Simulation summary

With r2SCAN meta-GGA, we obtain for a (121̄) slab of Cu8 S12 Sn3 Ti1 (P1) (remark: may be polar) a surface energy of 0.41 J/m2.
Calculations on a (133̄) slab of Ga1 Ni2 S3 (Cc) with r2SCAN meta-GGA yield a surface energy of 0.60 J/m2.
Calculations on a (111) slab of Ir4 Sc3 Zn1 (P4/mmm) with DFT-LDA yield a surface energy of 2.38 J/m2.
With r2SCAN meta-GGA, we obtain for a (1̄11) slab of Al7 In24 N32 Y1 (P1) a surface energy of 1.50 J/m2.
Calculations on a (110) slab of Bi1 Ga3 N20 O56 (I4̄) with r²SCAN+rVV10 (remark: may be polar) yield a surface energy of 0.34 J/m2.
With r2SCAN meta-GGA, we obtain for the (211) surface of Zr4CuP (P4/mcc) a surface energy of 1.75 J/m2.
Calculations on the (001) surface of RbIrAs (P4/nmm) with optB86b-vdW yield a surface energy of 0.18 J/m2.
Calculations on a (011) slab of Ca2 Ir1 O6 Zn1 (P2₁/c) with r2SCAN meta-GGA yield a surface energy of 1.07 J/m2.
With r²SCAN+U+rVV10, we obtain for a (101̄1) slab of Cu1 Mn2 O6 (P3̄1m) a surface energy of 1.01 J/m2.
With DFT (PBEsol), we obtain for a (201̄) slab of Ge4 Hf4 Ni1 (C2/m) (without spin polarization) a surface energy of 1.65 J/m2.
Calculations on a (311) slab of Ir2 Ti1 V1 (Cmcm) with r2SCAN meta-GGA yield a surface energy of 2.90 J/m2.
Calculations on a (331) slab of half-Heusler MgCuBi (F4̄3m) with DFT (PBEsol) yield a surface energy of 0.79 J/m2.
With DFT-LDA, we obtain for a (101̄) slab of Bi3 S6 Te1 (P2₁/m) a surface energy of 0.31 J/m2.
With r2SCAN meta-GGA, we obtain for a (001) slab of O8 Si1 Zr3 (I4̄2m) a surface energy of 1.39 J/m2.
Calculations on a (211) slab of Ca1 Pb15 Te16 (Im3̄m) with r2SCAN meta-GGA yield a surface energy of 0.33 J/m2.
With r²SCAN+rVV10, we obtain for a (101) slab of ordered Ga₀.₅Al₀.₅Sb (I4̄2d) a surface energy of 0.85 J/m2.
Calculations on a (101̄1) slab of Ge1 Os1 Zr1 (P6̄2m) with r2SCAN meta-GGA yield a surface energy of 2.17 J/m2.
With r²SCAN+U+rVV10, we obtain for a (111) slab of Mo1 O4 Zr1 (P2/c) a surface energy of 1.56 J/m2.
With r²SCAN+rVV10, we obtain for a (100) slab of Bi1 Ga7 Se20 (Cm) a surface energy of 0.17 J/m2.
Calculations on a (010) slab of Ag1 C16 Si15 (Cm) with r2SCAN meta-GGA yield a surface energy of 2.49 J/m2.
Calculations on a (012) slab of Ni2 Sm1 Sn2 (P2₁/m) (without spin polarization) with r2SCAN meta-GGA yield a surface energy of 1.23 J/m2.
Calculations on a (112) slab of Ba1 La2 S5 Zn1 (I4/mcm) with r²SCAN+rVV10 (remark: may be polar) yield a surface energy of 1.04 J/m2.
Calculations on a (331) slab of half-Heusler MgNiBi (without spin polarization) with r2SCAN meta-GGA yield a surface energy of 0.95 J/m2.
With r2SCAN meta-GGA, we obtain for a (211) slab of Hf1 Os1 (Pm3̄m) a surface energy of 3.08 J/m2.